First-principles data

* layered hexagonal (held flat) AlN with Zn on 8.33% of the cation sites and Si on 8.33% of the cation sites, clamped to the wurtzite phase's (0001) plane at -2% biaxial strain, one quasi-random Al40Zn4Si4N48 cell: GGA-PBEsol (remark: the same calculation in HSE06 missed its lab check) computed bandgap energy (counting any defect levels) 3.11 eV
* Gd/Ta co-doped orthorhombic Pbcn Hf$_{0.5}$Zr$_{0.5}$O$_{2}$ with 6.25% Gd and 6.25% Ta on the cation sites, σ = 0, single SQS configuration, Hf$_{14}$Zr$_{14}$Gd$_{2}$Ta$_{2}$O$_{64}$: r2SCAN+rVV10 (remark: not checked against measurements) pseudocubic short-axis length 4.986 Å, intermediate pseudocubic lattice constant 5.197 Å, largest pseudocubic lattice parameter 5.670 Å
* gaseous HO2, name: hydroperoxyl radical: binary-encounter-Bethe (BEB) theory on Hartree-Fock orbitals with an ωB97M-V threshold (remark: not checked against measurements) k$_{iz}$ (Maxwellian, T$_{e}$ = 2 eV) 1.9e-17 m³/s, k$_{iz}$ (Maxwellian, T$_{e}$ = 3 eV) 2.3e-16 m³/s, k$_{iz}$ (Maxwellian, T$_{e}$ = 5 eV) 2e-15 m³/s, k$_{iz}$ (Maxwellian, T$_{e}$ = 10 eV) 1.4e-14 m³/s
* amorphous phase of In-Ga-Zn-O with 1:1:4 cation stoichiometry, O atom (bonded to 1 In and 3 Zn; 3.22 Å from the defect) at interstitial H (charge +1; as a hydroxyl; nearest metals Ga at 2.5 Å, Zn at 2.5 Å, Zn at 2.5 Å, Zn at 2.6 Å and Zn at 2.9 Å): r2SCAN meta-GGA (remark: not checked against measurements; a learned potential made the glass; without the cell's charged background, about 0.2 eV higher per unit of positive charge; with the core hole its sign may differ) initial-state ΔBE(O 1s) vs. the O mean in the defect-free film 0.26 eV, O 1s binding energy shift in the initial-state approximation, relative to the same atom without the defect 0.07 eV